| compound | system | method | remark | result |
|---|---|---|---|---|
| H-passivated Ge(100)-2×1 surface made up of H–Ge–Ge–H dimers | band of the N-C stretch of CH2 bonded to C and N (mixed with the C-C stretch of CH3 bonded to C; the lower in wavenumber of 2 such; one mode per cell) at the reacting site after the step Ge-H* + Hf(NEtMe)4 → Ge-NEtMe* + HfH(NEtMe)3, supercell cross-section 1.3 nm² | rev-vdW-DF2 | the product may have lower forms | band position (harmonic approximation) 860 1/cm |
| clean Si(001)-(2×1) surface | band of the rock of AsH2 bonded to Si (one mode per cell) at the reacting site after the step AsH3(g) → AsH2* + H* (at the two atoms of one dimer (bare Si and bare C)), supercell cross-section 2.4 nm² | rev-vdW-DF2 | the product may have lower forms | band position (harmonic approximation) 610 1/cm |
| H-covered In0.5Ga0.5P(001) (2×2) | band of the Zn-C stretch of CH3 bonded to Zn (one mode per cell) at the reacting site after the step Zn(CH3)2(g) + H* → ZnCH3* + CH4(g) (at a surface P atom; with one H on each dimer), supercell cross-section 1.3 nm² | r2SCAN+rVV10 | the product may have lower forms | band position (harmonic approximation) 588 1/cm; harmonic frequency with H replaced by D 539 1/cm |
| α-cristobalite SiO2(101) with 4.9 single silanols per nm² | band of the bend of OH bonded to Si (one mode per cell) at the reacting site before the step Hf-O-H* + SiH(NMe2)3 → Hf-O-SiH(NMe2)2* + HNMe2 (earlier: HfCl4 binds at O-H and loses Cl as HCl, then H2O replaces the grafted group's Cl with OH, releasing HCl (three times)), 1.6 nm² cell | GGA-PBEsol | such values missed their lab check in r2SCAN+rVV10 | band position (harmonic approximation) 1106 1/cm |